Calculated properties

Crystal & Space group & System & Method & ΔH$_{f}$ [eV/atom] \\
\hline
Ta$_{x}$V$_{1-x}$Si$_{2}$ (x = 0.722) & P6$_{2}$22 & random mixed crystal & r2SCAN & -0.45 \\
Rb$_{3}$Sb$_{2}$I$_{6}$Br$_{3}$ & P$\bar{3}$m1 & - & r2SCAN+rVV10 & -1.06 \\